LDA gives the (110) surface of ScGaAl2P4 in P4/mmm (12.9 Å film) a work function of 4.9 eV.
BLYP gives the (100) facet of Sr₂CuO₃ (strontium copper oxide) in Immm, orthorhombic (7.1 Å film) a work function of 0.9 eV.
r2SCAN predicts that a film with its surfaces parallel to the (110) planes of SnSe (tin selenide) (about 11 Å thick, with Te for the outermost Se) (remark: doubtful: the k-mesh, or the interpolation on it, may be too coarse) has a work function of 4.3 eV.
PBEsol gives the (100) facet of ScTaAl₂ intermetallic in Pmn2₁, orthorhombic (5.7 Å film) a work function of 3.5 eV.
Measurements on O2V (P21/c) find a work function of 4.81 eV. PBEsol predicts that the rutile O₂V(100) surface (9.2 Å film) has a work function of 5.7 eV.
LDA predicts that the (112̄0) facet of SrAlGe (strontium aluminum germanide) in P6̄m2, hexagonal (10.8 Å film) has a work function of 3.9 eV.
Experimentally, Rh (Fm-3m) has a work function of 4.7 eV. PBE gives the Rh(001) surface in Fm3̄m, cubic (15.2 Å film) a work function of 5.1 eV.
PBE gives the GeSiW(010) surface in Cmmm, orthorhombic (4.0 Å film) a work function of 4.5 eV.
PBEsol gives the (100) facet of Co₆Pd intermetallic in C2/m, monoclinic (3.9 Å film) a work function of 4.6 eV.
PBEsol predicts that the (001) surface of MnAu2 in I4/mmm (8.7 Å film) has a work function of 4.9 eV.
In the lab, PbS (Fm-3m) shows a work function of 4.8 eV. r2SCAN gives the (110) surface of galena (PbS) in Fm-3m (6.4 Å film) a work function of 4.4 eV.
PBE gives the (010) surface of PtPdSi2 in Pmc21 (5.9 Å film) a work function of 5.0 eV.